Computed values

Compound	Space group	Case	Functional	Remark	Result
vanadium–vacancy pair, with V substituting for Mo and the vacancy on the Se sublattice, in free-standing single-layer 2H-MoSe$_2$	-	-	DFT-HSE06	not checked against measurements	pairing energy for neutral pair from neutral constituents (positive = bound) 0.34 eV
F-43m InAs containing 5.6×10²⁰ cm⁻³ of C_In defects (3.12% of In sites)	-	periodic array of neutral dopants, at the undoped r2SCAN+rVV10 lattice, no spin-orbit coupling	DFT-r2SCAN	not checked against measurements; its carriers are neither clearly free nor bound; the conduction band edge is ill-defined	doping-induced shift of the lowest level of the split conduction band edge -0.430 eV; Bloch spectral weight of the lowest-lying level of the split CB edge 68 %; dopant-induced shift of the second-lowest CBM sublevel 0.681 eV; fraction of conduction-band-edge spectral weight in the second lowest of the split levels 25 %
Cu	Fm$\bar{3}$m, cubic	randomly located hydrogen interstitial defects (H_i), 5.8 per 100 lattice sites	DFT-PBEsol	-	density ρ 9.20 g/cm^3; ΔV/V$_0$ vs. the defect-free crystal with equal site count (uncertainty ≥ 0.5 percentage points) 1.9 %
gaseous RuMe	-	name: methylruthenium	B2GP-PLYP-D3(BJ)//ωB97X-D3(BJ)	not checked against measurements; a ground state's spin is unsure	adiabatic ionization potential 7.44 eV
the gas-phase ion-pair formation e⁻ + Co(CO)(NO) → Co(NO)⁻ + CO⁺ + e⁻	-	-	r²SCAN-D4//ωB97X-D3(BJ)	not checked against measurements	E$_{th}$ (thermochemical, 0 K) 14.92 eV
the gas-phase dissociative ionization e⁻ + SnMe2(iPr) → SnMe(iPr) + CH3⁺ + 2 e⁻	-	-	PBE0-D3(BJ)//ωB97X-D3(BJ)	not checked against measurements	E$_{th}$ (thermochemical, 0 K) 11.74 eV
gas-phase reaction Al(iPr-amd)I2 → Al(CH3)I2 + CH3CH(CH3)NCNCH(CH3)CH3	-	iPr-amd: N,N'-diisopropylacetamidinate	transition-state theory on ωB97M(2)//PBE0-D3(BJ) with Lindemann falloff	the same calculation in ωB97M-V missed its lab check on main-group rates; the saddle lies below the separated products; a bond opens before this saddle, over an unknown barrier	common logarithm of an upper bound to k in s⁻¹ at 300 °C, N$_2$ bath gas at 100 Pa -10.1
tetragonal GeO$_2$	-	-	DFT-PBEsol	-	distance between Ge and its 4 nearest O neighbours 1.90 angstrom; force constant k of the Ge–O stretch (4 nearest O atoms) 8.0 eV/Å²; interatomic distance r between Ge and its 5th–6th closest O atoms 1.93 angstrom; Ge–O stretching force constant for the 5th to 6th nearest O atoms 5.4 eV/Å²